DFT results

| crystal | system | functional | mean internuclear distance r of the bonds taking part in the stretch [Å] | Cartesian spring constant between the bonded atoms along the internuclear axis [eV/Å²] |
|---|---|---|---|---|
| α-cristobalite SiO2(101) slab bearing 4.9 single silanols (≡Si-OH) per square nanometer of surface | band of the antisymmetric Mo-Cl stretch of Cl bonded to Mo (one mode per cell) at the reacting site before the step O-MoCl4* + N2H4 → O-MoCl3(NHNH2)* + HCl (earlier: MoCl5 binds at O-H and loses Cl as HCl), lateral cell size 1.6 nm² | r2SCAN+rVV10 | 2.246 | 14.7 |